First-principles data

Within CCSD(T)//PBE0-D3(BJ), the gas-phase reaction AsH2(OiPr) → AsH2(OH) + propene (remark: not checked against measurements) is found to have an enthalpy of reaction at 298 K of 67.7 kJ mol⁻¹.
A Ga atom (bonded to 4 O; 3.76 Å from the defect) at an O vacancy holding one H (charge +1; as H on metal; the missing O was bonded to 2 In, 1 Ga and 1 Zn; nearest metals In at 1.8 Å, Zn at 2.2 Å, Ga at 2.2 Å, In at 2.5 Å and Zn at 3.4 Å) in non-crystalline In–Ga–Zn oxide with [In]:[Ga]:[Zn] = 1:3:6 was studied in HSE06 on r2SCAN geometries (remark: such values missed their lab check; a learned potential made the glass; includes a lasting rearrangement of the glass), where its ⁷¹Ga quadrupolar coupling constant C_Q equals 19.3 MHz.